hcp iron [P6<sub>3</sub>/mmc] / LDA (remark: doubtful) / near-Fermi-level density of states (DOS, window half-width ≈ 0.2 eV) 1.135 states/eV per atom / average Fermi velocity 3.881 10⁵ m/s
Ni<sub>3</sub>AuIn<sub>2</sub> [P-3m1] / revPBE / near-Fermi-level density of states (DOS, window half-width ≈ 0.2 eV) 0.562 states/eV per atom
C15b MgCu<sub>4</sub>Sn, +2% [110] uniaxial strain / LDA / near-Fermi-level density of states (DOS, window half-width ≈ 0.2 eV) 0.153 states/eV per atom
Hf<sub>3</sub>ZrC<sub>2</sub>N<sub>2</sub> [I4/mmm], -0.75% (001) biaxial strain / r2SCAN / near-Fermi-level density of states (DOS, window half-width ≈ 0.2 eV) 0.209 states/eV per atom / elastic strain energy 2.919 meV per atom / direction-averaged in-plane stress σ<sub>ip</sub> (positive for tension) -4.997 GPa